First-principles data

clean (111) facet of Cu$_2$O, ordered monolayer of the amine C4H11N (R-NH2 → RNH2*, R = butyl), packing density 3.23 molecules/nm², 1 per supercell / r2SCAN+rVV10 on rev-vdW-DF2 geometries (remark: this kind of calculation missed its lab check; such changes were mostly too negative; a non-stoichiometric surface may be more stable; includes a rearrangement of the surface) / vacuum level shift ΔE$_{vac}$ on coating, excluding band bending -2.51 eV
H-Ge(111) surface with each top Ge atom singly terminated, etch step (*Ge)3GeH + CF2(g) → (*Ge)2GeH-CF2-*Ge (CF2 inserting into the Ge-Ge back bond), 1.25 nm² supercell / transition-state theory on HSE06-D3(BJ)//r2SCAN+rVV10 with a ωB97M-V cluster correction (remark: r2SCAN+rVV10 missed its lab check on barriers) / log10 of the forward rate per vacant site (s⁻¹) from the gas at a reactant partial pressure of 1 Torr and 25 °C -19.2 / log10 of the forward rate per vacant site (s⁻¹) from the gas at a reactant partial pressure of 1 Torr and 250 °C -10.4 / log10 of the forward rate per vacant site (s⁻¹) from the gas at a reactant partial pressure of 1 Torr and 600 °C -5.6 / base-10 logarithm of the first-order rate constant in s⁻¹ for reaction of the adsorbed reactant at 25 °C -10.7
β-ZrF$_4$(100) surface, reaction Zr* + 4 F* + 2 Si(CH3)3(OCH3)(g) → Zr vacancy + ZrF2(OCH3)2(g) + 2 SiF(CH3)3(g) at a top Zr atom (originally bonded to 6 F), surface unit cell of 1.54 nm² / HSE06-D3(BJ)//r2SCAN+rVV10 (remark: r2SCAN+rVV10 missed its lab check on which materials etch) / overall reaction energy, normalised to the number of atoms removed 2.81 eV
hcp Co, yttrium on a lattice site / DFT (PBEsol) / m$_{loc}$ (solute) -0.2 Bohr magnetons / change in total magnetic moment due to the defect -4.1 Bohr magnetons
a single Rh adatom on Ir(110) / transition-state theory on r2SCAN+rVV10 with PBEsol's prefactor (remark: this method missed its lab check on barriers; the program warned about an electronic state; the slab's magnetism may be an artefact) / per-path rate constant for hopping in the direction with the second-lowest barrier at 25 °C 2.1e-14 s⁻¹ / per-path rate constant for hopping in the direction with the second-lowest barrier at 100 °C 3.2e-09 s⁻¹ / per-path rate constant for hopping in the direction with the second-lowest barrier at 250 °C 0.0026 s⁻¹ / per-path rate constant for hopping in the direction with the second-lowest barrier at 400 °C 4.9 s⁻¹
hydroxylated monoclinic HfO$_2$($\bar{1}$11) surface (2.3 terminal OH/nm², 2.3 bridging OH/nm²), Cl atom (in C10H10ClHf; bonded to Hf, and to Hf of the surface) of the adsorbed product of the step O-H* + HfCp2Cl2 → O-Hf(C5H5)2Cl* + HCl, surface coverage 0.76 nm⁻² / r2SCAN on r2SCAN+rVV10 geometries (remark: the product may have lower forms) / Cl Bader charge (ground state) -0.69 e / QTAIM charge of Cl in the presence of the core hole, including the hole's charge 0.02 e / screening electrons gained by the adsorbate with the core hole (Bader count, which overstates charge transfer) 0.15
Mo(110) with one Mo atom 4.4 Å below the surface replaced by Zr / RPBE on rescaled rev-vdW-DF2 geometries (remark: the same calculation in rev-vdW-DF2 missed its lab check on pure metals) / substitution energy of Zr for Mo relative to bulk Zr and bulk Mo -0.20 eV
Ti_W at the (114)[1$\bar{1}$0] symmetric tilt grain boundary in C11b WSi$_2$, solute concentration at the boundary of 1 atom/0.82 nm² / DFT (PBEsol) (remark: not checked against measurements) / ΔW$_{sep}$ per solute atom (Rice-Wang), solute at the most stable site of either fracture surface, negative for embrittlement -0.26 eV
monoclinic ZrO$_2$ (space group P2$_1$/c, No. 14), defect pair of a vacancy on the oxygen sublattice and magnesium substituting for zirconium, charge 0, on the O site with 3 Zr at 2.05 to 2.16 Å, atom: Mg with 6 O at 2.03 to 2.28 Å, part of the defect / DFT (r2SCAN) / net Bader charge on Mg in the ground state 1.70 e
bare Mo(110) versus methylated amorphous SiO$_2$ (a model of SiOCH), with 2.8 Si-CH$_3$ and 1.4 OH per nm², initial uptake of tricarbonyl(trimethylenemethane)ruthenium after the inhibitor bis(dimethylamino)dimethylsilane (100 Pa; a full layer wherever it stays), precursor pressure of 10 Pa / transition-state theory on optB88-vdW//r2SCAN+rVV10 (no better than guessing on published processes) (remark: r2SCAN+rVV10 missed its lab check on sticking probabilities; first steps on ideal surfaces, not a film's selectivity; one patch of a glass that a learned potential made; the limits are for a further step that takes 1 s or no time; the slab may have a lower form; this approach missed its lab check on selectivity; uptake on Mo(110) may be too high; uptake on SiOCH may be too high) / lower bound on log10 of the ratio of uptake rates, Mo(110) to SiOCH, at 150 °C 17.0 / lower bound on log10 of the ratio of uptake rates, Mo(110) to SiOCH, at 250 °C 13.5 / lower bound on log10 of the ratio of uptake rates, Mo(110) to SiOCH, at 350 °C 11.1 / upper limit of log10 of the uptake rate on Mo(110) over that on SiOCH at 150 °C 19.3 / upper limit of log10 of the uptake rate on Mo(110) over that on SiOCH at 250 °C 15.4 / upper limit of log10 of the uptake rate on Mo(110) over that on SiOCH at 350 °C 12.6
gas-phase reaction Hf(CH3)2Cp2 + Si(OH)(CH3)(OSiH3)2 → Hf(OSi(CH3)(OSiH3)2)(CH3)2Cp + CpH, second reactant: a molecular model of a silanol beside a methyl; surface modeled: a low-k organosilicate / r2SCAN-D4//ωB97X-D3(BJ) (remark: not checked against measurements) / ΔH$_{rxn}$ at 298 K -21.1 kJ mol⁻¹
Ga-Zn-O in the amorphous phase (Ga:Zn at. ratio 5:1), O atom (bonded to 3 Ga; 3.77 Å from the defect) at interstitial H (charge -1; as H on metal; nearest metals Ga at 1.7 Å, Ga at 2.0 Å, Ga at 2.2 Å, Ga at 2.7 Å and Ga at 2.9 Å) / DFT (r2SCAN) (remark: not checked against measurements; a learned potential made the glass; usually not the lowest form at this charge; without the cell's charged background, about 0.2 eV higher per unit of positive charge; with the core hole its sign may differ) / initial-state O 1s core-level binding energy shift relative to the O average in the defect-free film -0.12 eV / initial-state chemical shift of the O 1s XPS binding energy from the same atom's defect-free value 0.00 eV
silicon (100)-(2×1) surface with one OH group and one hydrogen atom per dimer and the groups lined up on one side of the row, band of the rock of CH3 bonded to Si (mixed with the antisymmetric Si-C stretch of CH3 bonded to Si; the 2nd highest in wavenumber of 3 such; 2 modes per cell) at the reacting site after the step O-H* + SiMe3(NMe2) → O-SiMe3* + HNMe2, 1.2 nm² supercell / r2SCAN+rVV10 (remark: the product may have lower forms) / intensity-weighted band centre (harmonic) 755 1/cm / ν̃_harm with H replaced by ²H 621 1/cm
wurtzite Al0.75Sc0.25N with Y on 16.7% of the cation sites, (0001) film at +3% biaxial strain, one quasi-random Al28Sc12Y8N48 cell, single domain / r2SCAN+rVV10 (remark: not checked against measurements) / e33 piezoelectric coefficient 3.41 C/m² / e31 piezoelectric coefficient -0.68 C/m² / e15 piezoelectric coefficient -0.11 C/m² / effective piezoelectric stress coefficient e$_{31}$,f of a clamped film -3.39 C/m²
HCHO adsorbed on Ru(0001), with a quarter layer of O in hcp hollows (2×2), coverage 0.99 per nm², intact / RPBE (remark: not checked against measurements) / E$_{ad}$ (negative values indicate attraction to the surface) -0.35 eV
cubic AlIr (space group Pm$\bar{3}$m, No. 221), free-standing (111) slab, 1.82 nm thick,, 21 atomic layers thick, Al-terminated top and bottom, current in the [10$\bar{1}$] direction at 300 K / RPBE on rescaled r2SCAN geometries (remark: not checked against measurements) / width-normalized ballistic conductance at ΔE$_F$ = -0.2 eV 11.7 G₀/nm / width-normalized ballistic conductance at ΔE$_F$ = -0.1 eV 9.83 G₀/nm / width-normalized ballistic conductance at ΔE$_F$ = +0.1 eV 7.49 G₀/nm / width-normalized ballistic conductance at ΔE$_F$ = +0.2 eV 6.57 G₀/nm
e + CF3OCHF2 → F + CHF2OCF2+ + 2e (dissociative ionization, gas phase), parent molecule: difluoromethyl trifluoromethyl ether / B2GP-PLYP-D3(BJ)//ωB97X-D3(BJ) (remark: this method's mean absolute error is over its lab check's limit) / thermodynamic threshold energy at 0 K 13.12 eV
NiSi (space group Pnma), interstitial O / RPBE (remark: not checked against measurements) / formation energy above that of the most favorable O site, at the Ni-rich extreme where the formation energy of a native defect falls to zero 0.39 eV / formation energy above that of the most favorable O site, at the Si-rich extreme where the formation energy of a native defect falls to zero 1.93 eV / formation energy above that of the most favorable O site, for chemical potentials at the middle of their allowed range 0.99 eV
amorphous HfO2 between TiN(001) electrodes with 5.2 more O per nm², added B atom (bonded to 3 O at 1.36 to 1.42 Å; 2.4 Å into the amorphous HfO2 from the electrode's outer plane) at interstitial B (2.4 Å into the amorphous HfO2 from the electrode's outer plane) in a stack / PBEsol ΔSCF on r2SCAN geometries (remark: atoms' shifts narrowly missed their lab check; one small model of the interface; the stack has a lower, rebuilt form; includes a wider rearrangement of the stack; the oxide's binding energies are probably too high) / binding energy of the boron 1s core level from the Fermi energy, calibrated using one experimental line 192.21 eV
the second transition state in the aqueous cleavage of the Ti-N bond of TiF3-NH2 (a cluster model of the oxidised surface of a nitride of Ti) by F⁻, 3 further explicit waters, etchant at 1 mol/L, a path on which the metal first binds the new group; at this point: Ti-N breaks / B3LYP-D4/C-PCM / Ti–N distance to the leaving group 3.674 Å / unsigned wavenumber of the imaginary mode 48 1/cm
Hf$_{0.5}$Zr$_{0.5}$O$_2$ (polar orthorhombic, Pca2_1) with Al on 6.25% of cation sites and O-site vacancies of which 1.56% of O sites are compensating and 3.12% uncompensated, zero stress, one Hf$_{15}$Zr$_{15}$Al$_2$O$_{61}$ special quasirandom structure (SQS) / DFT (PBEsol) (remark: not checked against measurements) / average low-frequency dielectric constant at constant strain 25.6 / mean optical dielectric constant 5.69 / ε$_{11}$^S (static, a = long axis) 22.1 / strain-clamped static dielectric constant ε$_{bb}$ 27.5 / clamped static relative permittivity along the polar axis c 27.2
hydroxylated MgO(111), with 13.1 bridging OH per nm², band of the O-H stretch of weakly hydrogen-bonded OH bonded to Hf and three Mg (2 modes per cell) at the reacting site after the step O-H* + HfCl4 → O-HfCl3* + HCl, 0.9 nm² supercell / DFT (PBEsol) (remark: such values missed their lab check in r2SCAN+rVV10; the product may have lower forms) / intensity-weighted band centre (harmonic) 3543 1/cm
Si vacancy with added H near the interface of HfO2/SiO2 on Si0.75Ge0.25(001) strained to Si, interface 1 (upper (001) face of Si$_{0.75}$Ge$_{0.25}$ under SiO$_2$), 3.1 Å into Si$_{0.75}$Ge$_{0.25}$ / HISS (remark: one site in one model; a metastable level in HSE06; the same calculation in HSE06 missed its lab check) / Fermi level position above the Si$_{0.75}$Ge$_{0.25}$ VBM where the stable charge state changes between 0 and -1 0.80 eV
Cu-site Si at the symmetric tilt grain boundary with (112) boundary plane and [1$\bar{1}$0] tilt axis in θ-CuAl$_2$, solute concentration at the boundary of 1 atom/0.83 nm² / DFT (PBEsol) (remark: not checked against measurements; the fracture surfaces are metastable) / ΔW$_{sep}$ per solute atom (Rice-Wang), solute at the most stable site of either fracture surface, negative for embrittlement -0.69 eV